Simulation summary

We ran r2SCAN meta-GGA on the Ru_{C} defect in 3C-silicon carbide (zero net charge) and found that its Ru self-force constant (same in all directions) is 27.4 eV/Å².